Computed values

Within PBEsol on r2SCAN geometries, titanium impurity atoms dissolved in cubic cobalt disilicide [#225] (element-rich limits at μ_i = μ_i(pure element) or where a vacancy formation energy reaches zero, other compounds neglected) (remark: the same calculation in r2SCAN missed its lab check; this route is in doubt) is found to have an equilibrium activation energy of diffusion by Co vacancies, from its most stable site (Co-rich) of 7.05 eV and an equilibrium activation energy of diffusion by Co vacancies, from its most stable site (Si-rich) of 3.58 eV.